Compound  Case  Theory  Remark  Separation of cation layers 1 and 2 (layer 1 at the face with the higher vacuum level) [angstrom]  Separation of cation layers 2 and 3 (layer 1 at the face with the higher vacuum level) [angstrom]  Separation of cation layers 3 and 4 (layer 1 at the face with the higher vacuum level) [angstrom]  Separation of cation layers 4 and 5 (layer 1 at the face with the higher vacuum level) [angstrom]  Separation of cation layers 5 and 6 (layer 1 at the face with the higher vacuum level) [angstrom]
M-phase (P21/c) HfO2 (010) film with 6 layers of metal ions and vacuum on both sides  with 1 adsorbed H2O per face in a 26 Å² surface unit cell  r2SCAN+rVV10  not checked against measurements; sensitive to the arrangement of H  2.589  2.600  2.588  2.598  2.593